Simulation summary

compound  symmetry  case  theory  remark  result  measured
PbHgSSe  No. 25  -  PBE  doubtful: the gap is so narrow that the bands may be inverted  hole mass (harmonic mean over directions) 0.899 m_e  -
VGe$_2$Sb  No. 156  -  r2SCAN+D3(BJ)  -  calculated band gap 0.0 eV  -
barium strontium zirconium oxide (BaSrZr$_2$O$_6$)  No. 123  ε$_{biax}$ = +3% in the (001) plane  TPSS  -  mean electron mass 0.52 m_e  -
YScIn2Al2N6  P3m1  -  PBEsol  -  mean electron mass 0.51 m_e  -
ordered Hf$_{0.5}$Zr$_{0.5}$O$_2$  No. 14  -  revTPSS  doubtful: it includes the strain energy of another functional's geometry  energy of formation -3.4 eV/atom  -
HfZrN2  Cm  -  WC  -  density of states within about 0.4 eV of the Fermi level 0.319 states/eV per atom  -
intermetallic V$_3$Mn$_3$Sn$_2$  No. 38  -  PBEsol  -  density of states within about 0.2 eV of the Fermi level 0.884 states/eV per atom; spin polarisation near the Fermi level 23.21 %; largest spin moment on one atom 1.447 μB  -
yttrium scandium aluminum nitride (YScAlN$_3$)  No. 107  -  SevenNet-0+D3(BJ) (machine-learned potential)  -  energy of formation -1.6 eV/atom  -
tantalum lead selenide (TaPbSe$_2$)  No. 187  under uniaxial strain of -2% in the [11$\bar{2}$0] direction  LDA  -  mean transverse strain 0.399 %  -
lithium strontium aluminum fluoride (LiSrAlF$_6$)  No. 149  -  PET-MAD-S 1.6 (machine-learned potential)  -  volume 13 Å³/atom  -
3R-NbSe2  R3m  -  PBE+D3(BJ)  -  lattice constant a 3.416 Å; lattice constant c 18.57 Å; density 6.658 g/cm³; mean distance to the nearest neighbour 2.590 Å; shortest distance from Nb to its first shell of neighbours 2.588 Å; longest distance from Nb to its first shell of neighbours 2.595 Å  a = 3.45 Å (3R); NbSe2 (4H): density = 6.46 g/cm³
ordered Ge$_{0.5}$Si$_{2.5}$N$_4$  No. 82  -  LDA  doubtful  hole mass (harmonic mean over directions) 1.372 m_e  -
magnesium cadmium copper oxide (MgCdCu$_2$O$_4$)  No. 6  sheared by +1.2% between the [010] and [100] axes  r2SCAN  doubtful  energy relative to the unstrained cell 0.181 meV/atom; shear stress 0.358 GPa  -
TlGaPAs  No. 25  under uniaxial strain of -1% in the [001] direction  PET-MAD-S 1.6 (machine-learned potential)  without LO-TO splitting  top optical phonon 307 cm-1  -
ordered Mg$_{0.5}$Cd$_{0.5}$Cl$_2$  -  two-dimensional crystal, using the MgZnCl$_4$ cell parameters  HSE06  -  calculated smallest direct gap 5.936 eV  -
intermetallic SrZrNi$_{10}$  No. 191  -  PET-OMat-S (machine-learned potential)  -  lowest optical phonon at the zone centre (negative if imaginary) 82.38 cm⁻¹  -